Calculated properties

Zr₈Al₄CN₃ [P3̄m1], phosphorus at the nitrogen position (PN) (site 2 of 2), 1 of 9 replaced
functional: r2SCAN+D3(BJ)-ATM
substitutional energy: 2.1 eV